Calculations on wz-AlN:Mg,Hf with 8.33% Mg and 8.33% Hf as percentages of all cation sites ((0001) film under 0% biaxial strain, one quasirandom Al₄₀Mg₄Hf₄N₄₈ supercell, lowest of the unconstrained polarization-reversal paths found, 48 f.u. reversed) with r2SCAN+rVV10 yield a volume per cation site (at the transition state) of 22.03 Å³, a c/a ratio (at the transition state) of 1.595 and a theoretical band gap (at the transition state) of 3.10 eV.
Calculations on polar orthorhombic (Pca21) Hf0.5Zr0.5O2 with Y on 6.25% of the cation sites and H on 3.12% of the anion sites (stress-free, one quasi-random Hf15Zr15Y2O62H2 cell, uniform polarization reversal with the polar and spacer layers swapping roles) with r2SCAN+rVV10 (remark: the band's highest image may be no saddle; another path to the same state is lower) yield a volume per cation site (at the transition state) of 36.58 Å³ and a theoretical band gap (at the transition state) of 4.89 eV.
With r2SCAN+rVV10, we obtain for wurtzite BeO alloyed with Mg at 4.17% of the cation sites (unstressed, one Be₄₆Mg₂O₄₈ SQS, +P to −P along the lowest unconstrained path located, 48 f.u. switched) a volume per cation site (at the transition state) of 14.31 Å³, a c/a ratio (at the transition state) of 1.655 and a theoretical band gap (at the transition state) of 7.65 eV.
Calculations on Al-doped tetragonal (P42/nmc) ZrO₂ with Al on 12.5% of cation sites and compensating vacancies on 3.12% of O sites (Zr₂₈Al₄O₆₂ SQS supercell, one configuration, matched to the polar phase's (111) plane at -2% biaxial strain, own lowest-energy orientation) with r2SCAN+rVV10 (remark: the tetragonal cell is distorted, and is tetragonal only on average) yield a volume per cation site of 32.88 Å³ and a mean in-plane stress (positive if tensile) of -2.0 GPa.
Calculations on polar orthorhombic (Pca21) ZrO₂ with Sc on 12.5% of the cation sites and W on 6.25% of the cation sites (zero external stress, one special quasi-random Zr₂₆Sc₄W₂O₆₄ cell, domain-wall-free switching with interchange of the spacer and polar layers) with r2SCAN+rVV10 (remark: another path to the same state is lower) yield a volume per cation site (at the transition state) of 36.04 Å³ and a theoretical band gap (at the transition state) of 3.29 eV.
With r2SCAN+rVV10, we obtain for polar orthorhombic (Pca21) Hf₀.₅Zr₀.₅O₂ with La on 6.25% of the cation sites and Ta on 6.25% of the cation sites (Hf₁₄Zr₁₄La₂Ta₂O₆₄ SQS supercell, one configuration, matched to the polar phase's (001) plane at -2% biaxial strain, own lowest-energy orientation) a volume per cation site of 34.03 Å³ and a mean in-plane stress (positive if tensile) of -1.2 GPa.
Calculations on layered hexagonal (held flat) AlN with Si on 6.25% of the cation sites and compensating vacancies on 2.08% of the cation sites (clamped to the wurtzite phase's (0001) plane at -1% biaxial strain, one quasi-random Al44Si3N48 cell) with r2SCAN+rVV10 yield a volume per cation site of 18.27 Å³, a c/a ratio of 1.467 and a mean in-plane stress (positive if tensile) of -38.2 GPa.
Calculations on polar orthorhombic (Pca21) HfO2 with Ca on 6.25% of the cation sites and compensating vacancies on 3.12% of the O sites ((001) film at +2% biaxial strain, one quasi-random Hf30Ca2O62 cell, lowest unconstrained path found for polarization reversal in 32 formula units) with r2SCAN+rVV10 yield a volume per cation site (at the transition state) of 34.47 Å³ and a theoretical band gap (at the transition state) of 4.02 eV.
With r2SCAN+rVV10, we obtain for wz-AlN:Ga,La with 16.7% Ga and 16.7% La as percentages of all cation sites (unstressed, one Al₃₂Ga₈La₈N₄₈ SQS, +P to −P along the lowest unconstrained path located, 48 f.u. switched) a volume per cation site (at the transition state) of 24.48 Å³, a c/a ratio (at the transition state) of 1.620 and a theoretical band gap (at the transition state) of 2.34 eV.
Calculations on wz-GaN:Be,Hf with 4.17% Be and 4.17% Hf as percentages of all cation sites (fully relaxed, one Ga₄₄Be₂Hf₂N₄₈ SQS, uniform switching through the layered hexagonal (P6_3/mmc) structure) with r2SCAN+rVV10 yield a volume per cation site (at the transition state) of 22.26 Å³, a c/a ratio (at the transition state) of 1.434 and a theoretical band gap (at the transition state) of 1.89 eV.
Calculations on wurtzite Zn0.67Mg0.33O with Ca on 16.7% of the cation sites (stress-free, one quasi-random Zn24Mg16Ca8O48 cell, uniform polarization reversal through the layered hexagonal structure) with r2SCAN+rVV10 yield a volume per cation site (at the transition state) of 24.11 Å³, a c/a ratio (at the transition state) of 1.330 and a theoretical band gap (at the transition state) of 2.35 eV.
Calculations on polar orthorhombic (Pca21) ZrO₂ with Mg on 6.25% of the cation sites and Ta on 12.5% of the cation sites (cell relaxed to zero stress, single Zr₂₆Ta₄Mg₂O₆₄ SQS, all units switched together through Pbcm, oxygen penetrating the cation planes) with r2SCAN+rVV10 yield a volume per cation site (at the transition state) of 32.63 Å³ and a theoretical band gap (at the transition state) of 3.54 eV.
With r2SCAN+rVV10, we obtain for wz-AlN:Sr,Hf with 4.17% Sr and 4.17% Hf as percentages of all cation sites (fully relaxed, one Al₄₄Sr₂Hf₂N₄₈ SQS, uniform switching through the layered hexagonal (P6_3/mmc) structure) a volume per cation site (at the transition state) of 20.62 Å³, a c/a ratio (at the transition state) of 1.283 and a theoretical band gap (at the transition state) of 3.05 eV.
Calculations on Pca2₁ HfO₂ with 6.25% La on cation sites, compensated by vacancies on 1.56% of O sites ((001) film under -3% biaxial strain, one quasirandom Hf₃₀La₂O₆₃ supercell, lowest of the unconstrained polarization-reversal paths found, 32 f.u. reversed) with r2SCAN+rVV10 yield a volume per cation site (at the transition state) of 32.42 Å³ and a theoretical band gap (at the transition state) of 4.14 eV.
With r2SCAN+rVV10, we obtain for antipolar orthorhombic (Pbca) ZrO2 with Ba on 6.25% of the cation sites and compensating vacancies on 3.12% of the O sites (clamped to the polar phase's (111) plane at -2% biaxial strain, in its own lowest orientation, one quasi-random Zr30Ba2O62 cell) a volume per cation site of 33.78 Å³ and a mean in-plane stress (positive if tensile) of -5.6 GPa.
With r2SCAN+rVV10, we obtain for Mg-Si codoped zincblende Al₀.₆₇Sc₀.₃₃N with 4.17% and 4.17% of the cations replaced, respectively (fully relaxed Al₂₈Sc₁₆Si₂Mg₂N₄₈ supercell, one special quasi-random structure) a volume per cation site of 23.30 Å³.
Calculations on polar orthorhombic (Pca21) ZrO2 with V on 12.5% of the cation sites and N on 6.25% of the anion sites (stress-free, one quasi-random Zr28V4O60N4 cell, uniform polarization reversal with the polar and spacer layers swapping roles) with r2SCAN+rVV10 (remark: the polar phase is strongly distorted; a more distorted form of the stress-free polar phase is lower) yield a volume per cation site (at the transition state) of 33.87 Å³ and a theoretical band gap (at the transition state) of 2.12 eV.
With r2SCAN+rVV10, we obtain for polar orthorhombic (Pca21) ZrO₂ with Mg on 6.25% of the cation sites and W on 6.25% of the cation sites (fully relaxed Zr₂₈Mg₂W₂O₆₄ supercell, one special quasi-random structure) a volume per cation site of 33.56 Å³ and a mean polar displacement of the anions from their fluorite sites of 0.274 Å.
Calculations on rock salt ZnS with Mg on 41.7% of the cation sites (stress-free, one quasi-random Zn28Mg20S48 cell) with r2SCAN+rVV10 yield a volume per cation site of 33.31 Å³.
With r2SCAN+rVV10, we obtain for Zn/Ge co-substituted AlN in the layered hexagonal phase, kept flat, with cation-site fractions of 12.5% and 12.5%, respectively (fully relaxed Al₃₆Zn₆Ge₆N₄₈ supercell, one special quasi-random structure) a volume per cation site of 20.10 Å³ and a c/a ratio of 1.289.
Calculations on wurtzite Al0.67Sc0.33N with Y on 16.7% of the cation sites ((0001) film at 0% biaxial strain, one quasi-random Al24Sc16Y8N48 cell, uniform polarization reversal through the layered hexagonal structure) with r2SCAN+rVV10 yield a volume per cation site (at the transition state) of 23.29 Å³, a c/a ratio (at the transition state) of 1.364 and a theoretical band gap (at the transition state) of 1.35 eV.
With r2SCAN+rVV10, we obtain for polar orthorhombic (Pca21) ZrO₂ with Ge on 3.12% of the cation sites and Ti on 3.12% of the cation sites (unstressed, one Zr₃₀GeTiO₆₄ SQS, +P to −P along the lowest unconstrained path located, 32 f.u. switched) a volume per cation site (at the transition state) of 33.90 Å³ and a theoretical band gap (at the transition state) of 3.73 eV.
With r2SCAN+rVV10, we obtain for polar orthorhombic (Pca21) Hf0.5Zr0.5O2 with Ba on 3.12% of the cation sites and compensating vacancies on 1.56% of the O sites ((001) film at +3% biaxial strain, one quasi-random Zr16Hf15BaO63 cell, uniform polarization reversal with oxygen crossing the cation planes, through Pbcm) a volume per cation site (at the transition state) of 34.07 Å³ and a theoretical band gap (at the transition state) of 3.38 eV.
Calculations on Sn-alloyed polar Pca2₁ HfO₂ with Sn on 6.25% of cation sites (biaxially strained (0%) (111) film, single Hf₃₀Sn₂O₆₄ SQS, coherent polarization reversal, O-crossing path through Pbcm (cation planes traversed)) with r2SCAN+rVV10 yield a volume per cation site (at the transition state) of 32.51 Å³ and a theoretical band gap (at the transition state) of 4.45 eV.
With r2SCAN+rVV10, we obtain for ZnO:Zr with compensating cation vacancies, layered hexagonal with the layers fixed flat, cation-site fractions 2.08% Zr and 2.08% vacant (fully relaxed Zn₄₆ZrO₄₈ supercell, one special quasi-random structure) a volume per cation site of 22.53 Å³ and a c/a ratio of 1.302.
Calculations on Sc/H co-substituted polar orthorhombic ZrO₂, Sc at 6.25% of the cation sublattice and H at 3.12% of the anion sublattice (fully relaxed Zr₃₀Sc₂O₆₂H₂ supercell, one special quasi-random structure) with r2SCAN+rVV10 yield a volume per cation site of 33.81 Å³ and a mean polar displacement of the anions from their fluorite sites of 0.283 Å.
Calculations on Sn-alloyed polar Pca2₁ ZrO₂ with Sn on 6.25% of cation sites (biaxially strained (+2%) (001) film, single Zr₃₀Sn₂O₆₄ SQS, coherent polarization reversal, O-crossing path through Pbcm (cation planes traversed)) with r2SCAN+rVV10 yield a volume per cation site (at the transition state) of 33.68 Å³ and a theoretical band gap (at the transition state) of 3.82 eV.